Simulation summary

L12 YPt₃ (space group Pm-3m), compare: elements by PBE → bandgap (GGA-PBE) 0.00 eV